Computed values

Crystal & Symmetry & Case & Functional & Result & experiment \\
\hline
ReMoO$_{6}$ & P4mm & - & PBEsol & unit-cell edge length a 5.330 Å; cell length c 3.802 Å; ρ$_{calc}$ 5.813 g/cm³; mean distance to the closest neighbouring atom 1.841 Å; shortest O–neighbor distance in the first coordination shell 1.795 Å; distance from oxygen to the furthest atom in its first coordination sphere 2.007 Å & - \\
zinc-blende GaAs & F-43m & - & PBE & unit-cell edge length a 5.768 Å; ρ$_{calc}$ 5.007 g/cm³; mean distance to the closest neighbouring atom 2.498 Å; shortest Ga–neighbor distance in the first coordination shell 2.498 Å; distance from gallium to the furthest atom in its first coordination sphere 2.498 Å & a = 5.654 Å (zincblende), density = 5.32 g/cm³ (zincblende, 300 K) \\
PbHgS$_{2}$ & R$\bar{3}$m & - & LDA & unit-cell edge length a 4.000 Å; cell length c 19.16 Å; ρ$_{calc}$ 8.851 g/cm³; mean distance to the closest neighbouring atom 2.770 Å; shortest Pb–neighbor distance in the first coordination shell 2.892 Å; distance from lead to the furthest atom in its first coordination sphere 2.892 Å & - \\
ordered W$_{0.2}$Mo$_{0.8}$S$_{2}$ & Cm & +2% biaxial strain in the (100) plane & PBE+D3(BJ) & unit-cell edge length a 14.91 Å; lattice parameter b 3.216 Å; cell length c 11.12 Å; ρ$_{calc}$ 5.540 g/cm³; mean distance to the closest neighbouring atom 2.399 Å; shortest Mo–neighbor distance in the first coordination shell 2.394 Å & - \\
GeBi$_{3}$SbTe$_{7}$ & P3m1 & +3% biaxial strain in the (0001) plane & rev-vdW-DF2 & unit-cell edge length a 4.499 Å; cell length c 23.08 Å; ρ$_{calc}$ 7.038 g/cm³; mean distance to the closest neighbouring atom 3.101 Å; shortest Ge–neighbor distance in the first coordination shell 3.051 Å; distance from germanium to the furthest atom in its first coordination sphere 3.065 Å & - \\
ScVBr$_{6}$ & P$\bar{3}$1m & +1% uniaxial strain along [1-100] & rVV10 & unit-cell edge length a 6.570 Å; cell length c 6.387 Å; ρ$_{calc}$ 4.027 g/cm³; mean distance to the closest neighbouring atom 2.586 Å; shortest V–neighbor distance in the first coordination shell 2.573 Å; distance from vanadium to the furthest atom in its first coordination sphere 2.576 Å & - \\
YSc$_{4}$InN$_{6}$ & C2/m & - & PBEsol & unit-cell edge length a 5.585 Å; lattice parameter b 9.758 Å; cell length c 5.582 Å; ρ$_{calc}$ 5.410 g/cm³; mean distance to the closest neighbouring atom 2.225 Å; ∠(a, c) of the conventional cell 109.3 degrees & - \\
ordered Si$_{0.5}$Ge$_{0.375}$Sn$_{0.125}$ & Pm & +0.75% biaxial strain in the (100) plane & PBE & unit-cell edge length a 6.616 Å; lattice parameter b 4.044 Å; cell length c 7.035 Å; ρ$_{calc}$ 3.960 g/cm³; mean distance to the closest neighbouring atom 2.443 Å; shortest Sn–neighbor distance in the first coordination shell 2.593 Å & - \\
Sn3Si2C3 & Amm2 & at 9 GPa & PBE & unit-cell edge length a 3.268 Å; lattice parameter b 6.097 Å; cell length c 13.28 Å; ρ$_{calc}$ 5.629 g/cm³; mean distance to the closest neighbouring atom 1.959 Å; shortest Si–neighbor distance in the first coordination shell 2.083 Å & - \\
Sb2O2ClBr & - & sheet, +4.8% uniaxial strain in its plane, at right angles to a shortest lattice vector & PBEsol & unit-cell edge length a 3.694 Å; lattice parameter b 7.867 Å; mean distance to the closest neighbouring atom 2.382 Å; vertical distance between the top and bottom atoms 5.567 Å; shortest O–neighbor distance in the first coordination shell 2.125 Å; distance from oxygen to the furthest atom in its first coordination sphere 2.507 Å & - \\
ordered W$_{0.125}$Mo$_{0.875}$N & Cm & +3% biaxial strain in the (010) plane & r2SCAN & unit-cell edge length a 10.35 Å; lattice parameter b 5.635 Å; cell length c 5.803 Å; ρ$_{calc}$ 9.499 g/cm³; mean distance to the closest neighbouring atom 2.180 Å; shortest Mo–neighbor distance in the first coordination shell 2.149 Å & - \\
FePtNi$_{6}$ & Cmcm & - & PBEsol & unit-cell edge length a 7.102 Å; lattice parameter b 10.02 Å; cell length c 5.019 Å; ρ$_{calc}$ 11.21 g/cm³; mean distance to the closest neighbouring atom 2.469 Å & - \\